atomic N adsorbed on Si(111), with one H on each top Si atom, coverage 0.87 per nm² by r²SCAN+rVV10 (remark: not checked against measurements; at best metastable, as a reacted form is lower in r2SCAN+rVV10; a bond of the surface opens) -> adsorption energy (negative if bound) -4.00 eV, adsorption energy (against half a free N2 molecule) 0.80 eV
NO on fluorinated m-HfO₂(1̄11), surface F density 18.3 × 10¹⁴ cm⁻², coverage 0.76 × 10¹⁴ cm⁻², molecular state by ωB97M-V//r²SCAN+rVV10 (remark: not checked against measurements; the surface is metastable, as it has a lower form) -> adsorption energy (negative if bound) -0.39 eV
AlCl₃/α-quartz SiO₂(0001), geminal silanol density 9.7 nm⁻², coverage 0.70 × 10¹⁴ cm⁻², molecular state by r²SCAN+rVV10 (remark: this method missed its lab check; counts from the monomer, though the vapour can be largely dimers) -> adsorption energy (negative if bound) -1.67 eV
fluorinated α-Al₂O₃(0001) (15.3 bridging F/nm²) with adsorbed SiF₄, coverage 0.73 × 10¹⁴ cm⁻², molecular state by r²SCAN+rVV10 (remark: not checked against measurements) -> adsorption energy (negative if bound) -0.26 eV
HCOOH on Mo(321) by r²SCAN+rVV10//rev-vdW-DF2 (remark: the same calculation in rev-vdW-DF2 missed its lab check) -> adsorption energy (negative if bound) -2.05 eV, formation energy (against H2O(g), CH4(g) and H2(g)) 0.20 eV
HCOOH(ads) on Ru(0001) with an initial EtCp coverage of 1.3 per nm², 1.59 nm² of surface per periodic cell by rev-vdW-DF2 (remark: this method missed its lab check on clean surfaces) -> adsorption energy (negative if bound) -0.75 eV